DFT results

- a-InGaZnO$_{4}$ model prepared by cooling at 3 K/ps, In atom (bonded to 5 O; 3.67 Å from the defect) at interstitial H (charge +1; as a hydroxyl; nearest metals Zn at 2.4 Å, Zn at 2.5 Å, In at 2.6 Å, In at 2.8 Å and Ga at 3.3 Å): r2SCAN (remark: such values missed their lab check, which had only other elements; a learned potential made the glass) nuclear quadrupole interaction constant C_Q(¹¹⁵In) 217 MHz, electric field gradient asymmetry parameter 0.45
- amorphous 4:2:3 indium-gallium-zinc oxide, In atom (bonded to 5 O; 3.93 Å from the defect) at an O vacancy holding two H (charge +2; as one H on metal and a hydroxyl; the missing O was bonded to 1 In, 1 Ga and 2 Zn; nearest metals Ga at 1.8 Å, Zn at 2.1 Å, In at 2.5 Å, Zn at 2.9 Å and Zn at 3.5 Å): LAK on r2SCAN geometries (remark: such values missed their lab check, which had only other elements; a learned potential made the glass) nuclear quadrupole interaction constant C_Q(¹¹⁵In) 234 MHz
- amorphous 2:2:1 indium-gallium-zinc oxide, In atom (bonded to 5 O at 2.05 to 2.43 Å), undefected host, quenched structure no. 7: r2SCAN (remark: such values missed their lab check, which had only other elements; a learned potential made the glass) nuclear quadrupole interaction constant C_Q(¹¹⁵In) 256 MHz, electric field gradient asymmetry parameter 0.76
- non-crystalline In-Zn oxide of metal composition In:Zn = 1:1, In atom (bonded to 6 O; 3.81 Å from the defect) at interstitial H (charge -1; as H on metal; nearest metals In at 1.7 Å, In at 1.9 Å, In at 2.7 Å, In at 2.8 Å and In at 3.4 Å): LAK on r2SCAN geometries (remark: such values missed their lab check, which had only other elements; a learned potential made the glass; usually not the lowest form at this charge) nuclear quadrupole interaction constant C_Q(¹¹⁵In) 241 MHz
- amorphous 2:1:1 indium-gallium-zinc oxide, In atom (bonded to 6 O; 3.92 Å from the defect) at interstitial H (charge -1; as a hydroxyl; nearest metals Ga at 2.4 Å, In at 2.5 Å, In at 2.6 Å, Zn at 2.7 Å and In at 3.0 Å): LAK on r2SCAN geometries (remark: such values missed their lab check, which had only other elements; a learned potential made the glass; it may ionize in a larger cell; metals trap two of the electrons, and in HSE06 such forms are almost never as stable as charge +1) nuclear quadrupole interaction constant C_Q(¹¹⁵In) -223 MHz
- amorphous In-Zn oxide (In:Zn = 2:1), In atom (neighbours O at 2.02, 2.05, 2.09 and 2.13 Å; nearest metal In at 3.22 Å; 2.42 Å from the defect) at an O vacancy (charge +2; the missing O was bonded to 3 In; nearest metals In at 2.2 Å, In at 2.4 Å, In at 2.6 Å, In at 3.2 Å and Zn at 3.3 Å): LAK on r2SCAN geometries (remark: such values missed their lab check, which had only other elements; a learned potential made the glass; the sign means little, as η is near 1) nuclear quadrupole interaction constant C_Q(¹¹⁵In) 202 MHz, electric field gradient asymmetry parameter 0.98
- amorphous 5:1:3 indium-gallium-zinc oxide, In atom (neighbours O at 2.11, 2.18, 2.18, 2.27 and 2.38 Å; H at 1.76 Å; nearest metal Zn at 2.98 Å; 1.76 Å from the defect) at interstitial H (charge -1; as H on metal; nearest metals In at 1.8 Å, Ga at 2.0 Å, Ga at 2.6 Å, Zn at 2.8 Å and In at 3.4 Å): LAK on r2SCAN geometries (remark: such values missed their lab check, which had only other elements; a learned potential made the glass; usually not the lowest form at this charge) nuclear quadrupole interaction constant C_Q(¹¹⁵In) -286 MHz, electric field gradient asymmetry parameter 0.34
- non-crystalline In-Ga oxide of metal composition In:Ga = 3:1, In atom (bonded to 6 O; 2.65 Å from the defect) at interstitial H (charge -1; as a hydroxyl; nearest metals In at 2.6 Å, Ga at 2.8 Å, Ga at 2.8 Å, In at 2.9 Å and Ga at 3.0 Å): LAK on r2SCAN geometries (remark: such values missed their lab check, which had only other elements; a learned potential made the glass; it may ionize in a larger cell; metals trap two of the electrons, and in HSE06 such forms are almost never as stable as charge +1; the sign means little, as η is near 1) nuclear quadrupole interaction constant C_Q(¹¹⁵In) -101 MHz
- amorphous 4:1:1 indium-gallium-zinc oxide, In atom (neighbours O at 2.13, 2.14, 2.17, 2.27 and 2.34 Å; H at 1.85 Å; nearest metal In at 3.15 Å; 1.84 Å from the defect) at interstitial H (charge -1; as H on metal; nearest metals In at 1.8 Å, In at 1.9 Å, Zn at 3.1 Å, In at 3.3 Å and Ga at 3.3 Å): r2SCAN (remark: such values missed their lab check, which had only other elements; a learned potential made the glass; usually not the lowest form at this charge) nuclear quadrupole interaction constant C_Q(¹¹⁵In) 291 MHz, electric field gradient asymmetry parameter 0.16
- amorphous 3:1:2 indium-gallium-zinc oxide, In atom (bonded to 5 O; 3.84 Å from the defect) at interstitial H (charge -1; as a hydroxyl; nearest metals In at 2.6 Å, In at 2.6 Å, Ga at 2.7 Å, Zn at 2.8 Å and In at 3.1 Å): HSE06 on r2SCAN geometries (remark: such values missed their lab check, which had only other elements; a learned potential made the glass; it may ionize in a larger cell; metals trap two of the electrons, and in HSE06 such forms are almost never as stable as charge +1) nuclear quadrupole interaction constant C_Q(¹¹⁵In) 122 MHz
- a-In$_{2}$O$_{3}$, In atom (bonded to 5 O; 3.32 Å from the defect) at interstitial H (charge +1; as a hydroxyl; nearest metals In at 2.5 Å, In at 2.6 Å, In at 2.9 Å, In at 3.1 Å and In at 3.3 Å): r2SCAN (remark: such values missed their lab check, which had only other elements; a learned potential made the glass; the structure isn't a minimum in HSE06) nuclear quadrupole interaction constant C_Q(¹¹⁵In) -122 MHz, electric field gradient asymmetry parameter 0.59
- amorphous In-Ga oxide (In:Ga = 1:2), In atom (bonded to 5 O; 2.87 Å from the defect) at interstitial H (charge +1; as a hydroxyl; nearest metals Ga at 2.5 Å, In at 2.6 Å, In at 2.6 Å, In at 2.9 Å and In at 2.9 Å): LAK on r2SCAN geometries (remark: such values missed their lab check, which had only other elements; a learned potential made the glass; includes a lasting rearrangement of the glass) nuclear quadrupole interaction constant C_Q(¹¹⁵In) 140 MHz
- amorphous 3:1:1 indium-gallium-zinc oxide, In atom (bonded to 5 O; to 6 O without the defect; 2.46 Å from the defect) at interstitial H (charge +1; as a hydroxyl; nearest metals In at 2.5 Å, Ga at 2.6 Å, In at 2.7 Å, In at 2.7 Å and In at 2.8 Å): r2SCAN (remark: such values missed their lab check, which had only other elements; a learned potential made the glass) nuclear quadrupole interaction constant C_Q(¹¹⁵In) 277 MHz, electric field gradient asymmetry parameter 0.50
- non-crystalline In-Ga oxide of metal composition In:Ga = 1:1, In atom (bonded to 5 O and 1 H; to 6 O without the defect; 2.21 Å from the defect) at an O vacancy holding two H (charge 0; as two H on metals; the missing O was bonded to 2 In and 1 Ga; nearest metals Ga at 1.9 Å, In at 2.1 Å, In at 2.2 Å, Ga at 3.6 Å and In at 3.7 Å): HSE06 on r2SCAN geometries (remark: such values missed their lab check, which had only other elements; a learned potential made the glass) nuclear quadrupole interaction constant C_Q(¹¹⁵In) 124 MHz
- amorphous 10:1:1 indium-gallium-zinc oxide, In atom (bonded to 5 O; 3.65 Å from the defect) at an O vacancy holding one H (charge -1; as H on metal; the missing O was bonded to 3 In; nearest metals In at 2.1 Å, In at 2.1 Å, In at 3.1 Å, In at 3.6 Å and Ga at 3.7 Å): LAK on r2SCAN geometries (remark: such values missed their lab check, which had only other elements; a learned potential made the glass; it may ionize in a larger cell; metals trap two of the electrons, and in HSE06 such forms are almost never as stable as charge +1; includes a lasting rearrangement of the glass) nuclear quadrupole interaction constant C_Q(¹¹⁵In) -251 MHz
- amorphous 2:1:2 indium-gallium-zinc oxide, In atom (bonded to 5 O and 1 H; to 6 O without the defect; 2.12 Å from the defect) at an O vacancy holding one H (charge +1; as H on metal; the missing O was bonded to 3 In and 1 Ga; nearest metals Ga at 1.9 Å, In at 2.2 Å, In at 2.4 Å, In at 2.5 Å and Ga at 3.4 Å): LAK on r2SCAN geometries (remark: such values missed their lab check, which had only other elements; a learned potential made the glass) nuclear quadrupole interaction constant C_Q(¹¹⁵In) -185 MHz